DFT results

| Formula | System | Method | Remark | Result |
|---|---|---|---|---|
| α-cristobalite SiO2(101) with 4.9 Q3 silanols (single Si-OH) per nm² | reaction O-SiH2(NEt2)* + H2O + H2O → O-SiH2(OH)* + HNEt2 + H2O (co-reactant's ligand exchange; following O-H* + SiH2(NEt2)2 → O-SiH2(NEt2)* + HNEt2; the grafted Si is bonded to one O of the surface), A = 1.63 nm² per surface cell | RPBE//r²SCAN+rVV10 | not checked against measurements | coadsorption energy E_co-ads of both molecules before they react, negative if bound -0.58 eV; net reaction energy including product desorption, from separated reactants to separated products -0.86 eV; reaction energy from separated reactants to separated products, best site found -0.90 eV; E_rxn with the gaseous product still adsorbed, relative to the separated reactants -0.67 eV; total desorption energy of the two gaseous products -0.20 eV |
| aqueous cleavage of the Si-N bond of Si(OPO(OH)2)(OH)2-NHSiH3 (a cluster model of nitride in phosphoric acid) by acid hydrolysis with H3O⁺ | 3 extra explicit H2O, [etchant] = 1 M, associative pathway | LC-ωPBE-D3(BJ)/SMD//B3LYP-D4 | this method missed its lab check | product-complex free energy at 25 °C, referenced to the free reactants -49.0 kJ mol⁻¹ |
| a-Ta2O5 with an OH site density of 4.7 sites/nm² | reaction [C4H9O3P]H* + Hf(NMe2)4 → [C4H9O3P]Hf(NMe2)3* + HNMe2 (Hf(NMe2)4 = tetrakis(dimethylamido)hafnium) at a full inhibitor layer of butylphosphonic acid (bound by BuPO3H2 + OH* → PC4H10O3* + H2O; 4.7 per nm²), A = 1.27 nm² per cell | HSE06-D3(BJ)//r²SCAN+rVV10 | not checked against measurements; one patch of a glass that a learned potential made; the separated products may be too high; the slab has a lower form | net reaction energy with reactants and products at infinite separation 0.21 eV |
| wurtzite GaN with Sc on 8.33% of the cation sites | (0001) film at 0% biaxial strain, one quasi-random Ga44Sc4N48 cell, single domain | r²SCAN+rVV10 | not checked against measurements | piezoelectric coefficient e33 0.99 C m⁻²; piezoelectric coefficient e31 -0.47 C m⁻²; piezoelectric coefficient e15 -0.30 C m⁻²; clamped-film piezoelectric coefficient e31,f -0.78 C m⁻² |